Simulation summary

wurtzite AlN with Zn on 16.7% of the cation sites and Si on 16.7% of the cation sites, (0001) film at -1% biaxial strain, one quasi-random Al32Zn8Si8N48 cell, single domain by LDA (remark: not checked against measurements) => piezoelectric constant e33 1.16 C/m², piezoelectric constant e31 -0.66 C/m², piezoelectric constant e15 -0.43 C/m², piezoelectric constant e31,f of a clamped film -0.98 C/m²
polar orthorhombic (Pca21) ZrO$_{2}$ with V on 12.5% of the cation sites and N on 6.25% of the anion sites, stress-free, one Zr$_{28}$V$_{4}$O$_{60}$N$_{4}$ SQS, monodomain, 1 = long axis, 3 = polarization direction with fluorite as the nonpolar reference by LDA (remark: not checked against measurements; a more distorted form of the stress-free polar phase is lower) => piezoelectric constant e33 -2.27 C/m², piezoelectric constant e31 -3.21 C/m², piezoelectric constant e32 -2.70 C/m², piezoelectric constant e15 -0.47 C/m², piezoelectric constant e24 0.80 C/m²
wurtzite-structure AlN containing 8.33 at.% calcium and 8.33 at.% silicon relative to total cations, (0001) film, +1% biaxial strain, one Al$_{40}$Ca$_{4}$Si$_{4}$N$_{48}$ SQS, single-domain by r²SCAN+rVV10 (remark: not checked against measurements) => piezoelectric constant e33 1.72 C/m², piezoelectric constant e31 -0.49 C/m², piezoelectric constant e15 -0.30 C/m², piezoelectric constant e31,f of a clamped film -1.09 C/m²
wurtzite-structure AlN containing 16.7 at.% calcium and 16.7 at.% zirconium relative to total cations, (0001) film, +1% biaxial strain, one Al$_{32}$Ca$_{8}$Zr$_{8}$N$_{48}$ SQS, single-domain by r²SCAN+rVV10 (remark: not checked against measurements) => piezoelectric constant e33 2.01 C/m², piezoelectric constant e31 -0.65 C/m², piezoelectric constant e15 -0.26 C/m², piezoelectric constant e31,f of a clamped film -1.77 C/m²
polar orthorhombic (Pca21) ZrO2 with Gd on 6.25% of the cation sites, Ti on 3.12% of the cation sites and compensating vacancies on 1.56% of the O sites, stress-free, one quasi-random Zr29Gd2TiO63 cell, single domain, axis 1 the long one and 3 along the polarization as counted from fluorite by PBEsol (remark: not checked against measurements) => piezoelectric constant e33 -1.37 C/m², piezoelectric constant e31 -1.47 C/m², piezoelectric constant e32 -1.67 C/m², piezoelectric constant e15 -0.17 C/m², piezoelectric constant e24 0.82 C/m²
Lu-substituted wurtzite Al$_{0.67}$Sc$_{0.33}$N (16.7% cation-site substitution), σ = 0, monodomain, single SQS configuration, Al$_{24}$Sc$_{16}$Lu$_{8}$N$_{48}$ by LDA (remark: not checked against measurements) => piezoelectric constant e33 3.78 C/m², piezoelectric constant e31 -0.97 C/m², piezoelectric constant e15 -0.16 C/m², piezoelectric constant e31,f of a clamped film -4.95 C/m²
Hf$_{0.5}$Zr$_{0.5}$O$_{2}$ (polar orthorhombic Pca2₁) doped with Y on 6.25% of the cation sublattice and charge-balanced by vacancies on 1.56% of O sites, (111) film, 0% biaxial strain, Hf$_{15}$Zr$_{15}$Y$_{2}$O$_{63}$ SQS cell, single domain, axis 1 = long axis, axis 3 ∥ P (fluorite reference) by LDA (remark: not checked against measurements) => piezoelectric constant e33 -1.44 C/m², piezoelectric constant e31 -0.86 C/m², piezoelectric constant e32 -1.42 C/m², piezoelectric constant e15 -0.09 C/m², piezoelectric constant e24 0.74 C/m²
wurtzite-structure AlN containing 4.17 at.% indium and 4.17 at.% lanthanum relative to total cations, σ = 0, monodomain, single SQS configuration, Al$_{44}$In$_{2}$La$_{2}$N$_{48}$ by PBEsol (remark: not checked against measurements) => piezoelectric constant e33 1.55 C/m², piezoelectric constant e31 -0.62 C/m², piezoelectric constant e15 -0.43 C/m², piezoelectric constant e31,f of a clamped film -1.13 C/m²